First-principles data

With DFT (r2SCAN), we obtain for intermetallic Zr₁₅Co₁₃Bi₁₅ [Imm2] a density of 9.94 g/cm³, an energy above competing phases of 39 meV/atom, a cohesive energy of 4.60 eV/atom and a states at Fermi level of 0.20 per eV per atom.

With r2SCAN with spin-orbit coupling, we obtain for CsLiAl₄Sb₂Te₄ [I4̄m2] (temperature: 300, doping: 20) a conductivity mass with 10²⁰ electrons per cm³ at 300 K of 0.41 mₑ, a peak power factor with electrons at 300 K for 10 fs of 2.3 μW/(cm K²), a peak power factor with electrons at 300 K for 10 fs along the best axis of 3.3 μW/(cm K²), a conductivity mass with 10²⁰ holes per cm³ at 300 K of 1.34 mₑ, a peak power factor with holes at 300 K for 10 fs of 10.3 μW/(cm K²) and a peak power factor with holes at 300 K for 10 fs along the best axis of 15.5 μW/(cm K²).